Calculated properties

Formula  Symmetry  Theory  Remark  top zone-centre optical mode [1/cm]
In3NAs2  P3m1  r²SCAN  without LO-TO splitting  495